compound  space group  case  theory  remark  top optical phonon [cm-1]
As₂O₂Se  No. 139  -  N12  without LO-TO splitting  441
AuNi₂Zn  No. 119  -  DFT-PBEsol  without LO-TO splitting  235
La₄Ru₄Si₃Ge  No. 107  1 GPa  DFT-PBEsol  without LO-TO splitting  360
Lu2Ga  I4/mmm  -  DFT-PBEsol  without LO-TO splitting  151
IrCuAl₂  No. 225  -  vdW-DF3-opt2  without LO-TO splitting  313
SrAuIn2Ge  I4mm  -  DFT (LDA)  without LO-TO splitting  218
LaTi₂Ga₂  No. 139  -  PET-OMat-S (machine-learned potential)  without LO-TO splitting  223
HgGa2S2Se2  C2  at 2 GPa  DFT-PBEsol  without LO-TO splitting  353
YAlO₃  No. 167  (0001)-plane biaxial strain: -1.2%  DFT-PBEsol  without LO-TO splitting  788
CaZnOS  No. 186  under uniaxial strain of -0.75% in the [112̄0] direction  DFT-r2SCAN  without LO-TO splitting  622
LiZr₃  No. 194  -  DFT-HSE06  without LO-TO splitting  384
Y₃HfN₄  No. 65  -  DFT-PBEsol  without LO-TO splitting  590